First-principles data

HISS predicts that oxygen vacancy with 2 incorporated hydrogen atoms near the interface of amorphous SiO2 on amorphous InGaZnO4 (in the amorphous SiO2, 5.6 Å away from interface 1) (remark: one site in one model; shallow levels aren't counted; the passivant doesn't stay bonded at the defect; includes a wider rearrangement of the stack) has a stable charge state at the a-InGaZnO4 VBM of 4 e and an equilibrium charge state at E_F = E_C in a-InGaZnO4 of 2 e.